First-principles data

1. Fe₃Co₂Pd in No. 65: DFT-PBEsol (remark: doubtful: it includes the strain energy of another functional's geometry) formation enthalpy 0.1 eV atom⁻¹
2. ScGaAl₂P₄ in No. 123, +3% isotropic strain within the (001) plane: DFT-r2SCAN (remark: doubtful) strain-induced change in total energy 17.55 meV/atom
3. melilite-type SrGdAl₃O₇ in No. 35: PBE+U total magnetic moment per atom 0.6 Bohr magnetons per atom
4. Ti₂CoCu in No. 123: DFT-PBEsol mean atomic volume 13 Å³/atom
5. Ti₂C in No. 227, -1.6% isotropic strain within the (110) plane: DFT-PBEsol ρ 4.687 g cm⁻³, mean NN distance 2.073 angstrom, distance from carbon to the closest atom in its first coordination shell 2.070 angstrom, distance from carbon to the furthest atom in its first coordination sphere 2.086 angstrom, relative change in the (110) interplanar spacing 0.988 %
6. wurtzite ZnO in P63mc, +0.75% uniaxial strain along [11-20]: PBE+D3 lowest optical phonon frequency at Γ (imaginary shown as negative) 110.9 cm-1
7. Mg₃SeTe₂ in No. 44, +1.5% isotropic strain within the (010) plane: DFT-r2SCAN (remark: without LO-TO splitting) highest-frequency Γ mode without LO–TO splitting 280 cm-1
8. α-MnTe in No. 194, cell parameters taken from CrTe: revTPSS total magnetic moment per atom 2.2 Bohr magnetons per atom
9. RuCo₃ in No. 221: DFT-PBE (remark: without LO-TO splitting) highest-frequency Γ mode without LO–TO splitting 224 cm-1
10. Ga₃AlN₂Sb₂ in No. 25: PET-OMAD-S (machine-learned potential) incompressibility 76 GPa
11. Sr₃CoNb₂O₉ in No. 5: PBE+U formation enthalpy -3.0 eV atom⁻¹
12. MnCoS₂ in No. 166, uniaxial strain ε = -1% along [0001]: TPSS mean density of states in a window of roughly ±0.2 eV centred on EF 0.557 states/eV per atom, Fermi velocity averaged over the Fermi surface 4.263 10⁵ m/s, DOS spin polarization near EF -3.52 %, maximum local spin moment 3.923 μ_B